Calculations on Ca4N2BrI in R-3m, no. 166 with LDA yield an orientationally averaged effective hole mass (harmonic average) of 0.569 m_e. Calculations on calcium zirconium titanium oxide (Ca2ZrTiO6) in C2/m, no. 12 with r²SCAN (remark: doubtful: two programs disagree under PBEsol) yield an orientationally averaged effective hole mass (harmonic average) of 2.127 m_e. With PBEsol, we obtain for KRb3Sr4BiAs3 in I4mm, no. 107 an orientationally averaged effective hole mass (harmonic average) of 0.855 m_e, a highest zone-center phonon frequency of the computed cell of 160.1 cm-1 and a KRb3Sr4Bi4–KRb3Sr4As4 mixing energy (I4mm endmembers as reference) of 8.616 meV atom⁻¹. With WC, we obtain for HgAl4Sb4S in R3m, no. 160 an orientationally averaged effective hole mass (harmonic average) of 0.168 m_e. Calculations on Ca4AsSe2Cl in I4/mmm, no. 139 with r2SCAN+D3(BJ) (remark: doubtful) yield an orientationally averaged effective hole mass (harmonic average) of 0.591 m_e. Calculations on Ge2Y2S5 in P-3m1, no. 164 with revTPSS yield an orientationally averaged effective hole mass (harmonic average) of 0.804 m_e. With r2SCAN+rVV10, we obtain for yttrium aluminum iodide (YAlI4) in C2/m, no. 12 an orientationally averaged effective hole mass (harmonic average) of 0.408 m_e. With GLLB-SC, we obtain for ordered MgSe0.5Te0.5 in R-3m, no. 166 an orientationally averaged effective hole mass (harmonic average) of 0.364 m_e. Calculations on ordered ZnS0.75Te0.25 in Cm, no. 8 with PBEsol (remark: doubtful) yield an orientationally averaged effective hole mass (harmonic average) of 0.325 m_e. With rVV10, we obtain for calcium manganese chloride (CaMnCl6) in C2, no. 5 (remark: doubtful) an orientationally averaged effective hole mass (harmonic average) of 2.594 m_e. Calculations on Be2SnSiP4 in I-4, no. 82 with vdW-DF3-opt1 yield an orientationally averaged effective hole mass (harmonic average) of 0.261 m_e. With r²SCAN, we obtain for lithium calcium arsenide (LiCaAs) in P4/nmm, no. 129 (remark: doubtful) an orientationally averaged effective hole mass (harmonic average) of 1.311 m_e. Calculations on lead bismuth sulfide (PbBi2S4) in R-3m, no. 166 with r2SCAN+rVV10+SOC yield an orientationally averaged effective hole mass (harmonic average) of 0.369 m_e. With BLYP, we obtain for potassium lithium phosphide (KLi2P) in R3m, no. 160 (remark: doubtful) an orientationally averaged effective hole mass (harmonic average) of 0.621 m_e. Calculations on calcium lead telluride (CaPbTe2) in P4/mmm, no. 123 with PBEsol yield an orientationally averaged effective hole mass (harmonic average) of 0.121 m_e, a VRH shear modulus G of 24.25 GPa, an E_VRH of 61.32 GPa, a second-order elastic constant C11 of 75.80 GPa and a second-order elastic constant C12 of 43.27 GPa. With r²SCAN, we obtain for tin tungsten oxide (SnWO5) in Amm2, no. 38 (remark: doubtful: the gap is so narrow that the bands may be inverted) an orientationally averaged effective hole mass (harmonic average) of 2.270 m_e.